r2SCAN predicts that PtSnTb (Pnma) has a CIELAB lightness L* of 72, a CIELAB red-green coordinate a* of 3, a yellowness (b*) of 4 and a chroma C* of 5.

r2SCAN gives HfMgZn17 (R3m) a CIELAB lightness L* of 85, a CIELAB red-green coordinate a* of -1, a yellowness (b*) of -2 and a chroma C* of 2.